Formula, System, Theory, Remark, Result
a-InGaZnO (In:Ga:Zn = 2:3:1), "O atom (bonded to 3 In; 3.34 Å from the defect) at interstitial H (charge -1; as a hydroxyl; nearest metals Zn at 2.4 Å, In at 2.5 Å, In at 2.5 Å, In at 2.6 Å and In at 2.9 Å)", LAK on r2SCAN geometries, "such values missed their lab check; a learned potential made the glass; metals trap two of the electrons, and in HSE06 such forms are almost never as stable as charge +1; includes a lasting rearrangement of the glass", ¹⁷O C_Q -3.93 MHz
wurtzite cadmium selenide, "boron interstitial, chemical potentials referenced to the elemental phases", r2SCAN+rVV10 with HSE06 band edges, a lower state may be missing; not checked against measurements, midgap formation energy 2.95 eV; stable charge state q at midgap E_F 3 e